First-principles data

At the linear response in PBEsol level, orthorhombic FeRuSi (space group No. 62) shows an electron-phonon coupling λ of 0.28.
At the linear response in PBEsol level, monoclinic Pd5B (space group No. 14) shows an electron-phonon coupling λ of 0.10.